Calculated properties

With r2SCAN meta-GGA, we obtain for TaMg2N3 (space group C2/m) a shortest distance from Ta to another atom of 2.091 Å.